Benchmark for Eu3Fe5O12 (Ia-3d)

C11: calculated: r2SCAN+U 257 GPa; HSEsol 284 GPa; revPBE 194 GPa; PBE+U 222 GPa; r2SCAN+D4 258 GPa; RPBE 189 GPa; HSE06 266 GPa; PBE0 268 GPa; LDA 222 GPa; r²SCAN 254 GPa; PBE 198 GPa; revPBE+D3 206 GPa; r2SCANh 271 GPa; PBEsol 212 GPa | measured: 251 GPa (garnet)